Computed values

At the HSE06 level, La2CrAlO6 (space group P4/mmm) (remark: not the ground state) shows a calculated band gap of 3.4 eV.

According to r2SCAN, Ag3RhCo6 (space group P3m1) (on the lattice of Ir3RhCo6) has a density of states within about 0.2 eV of the Fermi level of 0.669 states/eV per atom, a spin polarisation near the Fermi level of -54.38 % and a largest spin moment on one atom of 1.973 μB.

At the Stillinger-Weber (force field) level, Hg5STe4 (space group Imm2) shows a shear modulus (Hill average) of 14.95 GPa, a Young's modulus (Hill average) of 40.50 GPa, a Poisson's ratio (Hill average) of 0.355, a longitudinal speed of sound in a polycrystal of 2.866 km/s, a transverse speed of sound in a polycrystal of 1.359 km/s and an elastic Debye temperature of 143.8 K.

At the PBEsol level, Mn4C3O (space group Cmmm) shows a volume of 8 Å³ per atom.

At the r2SCAN level, SrAuSe2 (space group C2/m) (remark: doubtful: the cells may differ in a second way, such as a distortion that only some of them made, so their differences needn't come from the stated change) shows a formation energy of -0.9 eV per atom.

At the PBEsol level, Ba2SnGeO6 (space group P4/mmm) (+1.2% biaxial strain in the (001) plane) shows a strain normal to the (001) plane of -0.747 %.

According to TPSSh, Ge4STe3 (space group R3m) (-0.5% biaxial strain in the (0001) plane) has a calculated band gap of 0.7 eV.

At the LDA level, RbCaSbI6 (space group P312) (remark: doubtful: it relaxed to a cell whose proportions differ from the given one's by over 8%) shows a calculated band gap of 2.3 eV.

At the r2SCAN level, LaPd4Ga (space group Cmmm) shows an elastic Debye temperature of 272.7 K.

At the r2SCAN+SOC level, PoSe3 (space group Im-3m) ((001) in-plane biaxial strain of +1.5%) shows a density of states within about 0.2 eV of the Fermi level of 0.531 states/eV per atom and a mean Fermi velocity of 11.05 10⁵ m/s.

At the LAK level, Ti4Pt7Ge6 (space group Im-3m) (at a pressure of 2.5 GPa) shows a net magnetic moment of 0.4 μB per atom.

At the PBEsol level, silica (SiO2) (space group P6322) (under uniaxial strain of -2.4% in the [11-20] direction) shows a mean electron effective mass of 0.56 electron masses. Experiment gives SiO2 (amorphous) an electron mass of 0.5 m_e (film, tunnelling effective mass, thermally grown thin oxide, Fowler-Nordheim tunnelling).

According to SevenNet-0 (machine-learned potential), Y2Hf2Co3 (space group R-3m) (remark: doubtful: it relaxed to a cell whose proportions differ from the given one's by over 8%) has a formation energy of -0.3 eV per atom.

At the HSE06 level, rock-salt yttrium nitride (space group Fm-3m) ((110) in-plane biaxial strain of -0.8%) shows a density of 5.964 g/cm³, a mean distance to the nearest neighbour of 2.419 Å, a shortest distance from Y to its first shell of neighbours of 2.419 Å, a longest distance from Y to its first shell of neighbours of 2.434 Å and a strain normal to the (110) plane of 0.394 %. Experimentally, unstrained YN (Fm-3m) has a density of 5.9 g/cm³.

At the r2SCAN+D3(BJ) level, Bi2SbGaTe6 (space group R3m) shows a volume of 32 Å³ per atom.

According to PBEsol, La6UO12 (space group R-3) ((0001) in-plane biaxial strain of +0.5%) (remark: without LO-TO splitting) has a highest zone-center phonon frequency of 681 cm⁻¹.

According to r2SCAN, Bi4SnS4 (space group C2/m) has a volume of 30 Å³ per atom.

According to MS1, LiNi4Sb2 (space group R-3m) (remark: doubtful: it includes the strain energy of another functional's geometry) has a formation energy of -0.2 eV per atom.

According to r2SCAN, ordered Hf1.5Zr0.5C (space group R-3m) has a volume of 17 Å³ per atom.

At the r2SCAN level, TiPd2Au4 (space group C2/m) shows a formation energy of -0.3 eV per atom.

According to r2SCAN, WRu4NiAl2 (space group R-3m) has a volume of 13 Å³ per atom.

According to r2SCAN+rVV10, La2RhPt3Ge4 (space group P-4m2) (cell parameters taken from La2RhPt3Si4) (remark: doubtful) has a density of states within about 0.2 eV of the Fermi level of 0.532 states/eV per atom.

At the PET-OMAD-S (machine-learned potential) level, TiVGe2 (space group Pmm2) shows a shear modulus (Hill average) of 57.02 GPa, a Young's modulus (Hill average) of 151.0 GPa, a Poisson's ratio (Hill average) of 0.324, a longitudinal speed of sound in a polycrystal of 5.650 km/s, a transverse speed of sound in a polycrystal of 2.880 km/s and an elastic Debye temperature of 391.9 K.

At the HSE06+D3 level, C27H20OSe2 (space group P-1) shows a calculated smallest direct gap of 2.515 eV and a hole mass (harmonic mean over directions) of 4.793 m_e.

At the HSE06 level, Ni3PtAg5 (space group Imm2) (spin polarisation off) shows a density of states within about 0.4 eV of the Fermi level of 0.517 states/eV per atom.

According to rev-vdW-DF2, In3Ag2Co2Sb3 (space group P3m1) (under uniaxial strain of -3.6% in the [1-100] direction) has a volume of 22 Å³ per atom.

At the HSE06 level, ordered Mg0.4Zn0.6S (space group I-4m2) (cell parameters taken from Mg2Cd3S5) shows a mean distance to the nearest neighbour of 2.494 Å and a mean distance from the Zn site to its 4 nearest neighbours of 2.479 Å.

At the r2SCAN level, TlRhS2 (space group R3m) shows an elastic constant C44 of 19.16 GPa, a Poisson's ratio (Hill average) of 0.328, a longitudinal speed of sound in a polycrystal of 3.813 km/s, a transverse speed of sound in a polycrystal of 1.930 km/s and an elastic Debye temperature of 235.7 K.

According to LDA, W2Co3PtNi2 (space group Pmm2) (remark: doubtful: it includes the strain energy of another functional's geometry) has a formation energy of -0.1 eV per atom.

At the PBEsol level, ordered SnZnSe0.5Te1.5 (space group Cm) shows a volume of 26 Å³ per atom.

According to LDA, AuAsSe4 (space group C2/c) has a mean electron effective mass of 0.61 electron masses.

At the OFR2 level, MgSn2Bi2 (space group R-3m) shows a formation energy of 0.0 eV per atom.